According to r2SCAN+rVV10, Li3Sm2YTe6 (space group C2/m, no. 12) has a mean atomic volume of 29.1 Å³ per atom. At the DFT (r2SCAN) level, Ca2La3Sn4 (space group P21/c, no. 14) shows an unscreened plasma frequency of 1.11 eV, an RMS Fermi velocity of 1.75 ×10⁵ m/s, a ρ0λ product of 77.0 ×10⁻¹⁶ Ω m², a min. plasma freq. of 0.84 eV, a maximum plasma frequency of 1.26 eV and a ρλ product along the best axis of 62.9 ×10⁻¹⁶ Ω m².